DFT results

At the r2SCAN+rVV10 level, an NbOI2-type monolayer of NbOI2 (at -2% strain along the halogen-bridged axis with the other axis held, relaxed from a polar start) (remark: this method missed its lab check) shows a metal off-center displacement along the metal–oxygen chain axis of 0.108 Å.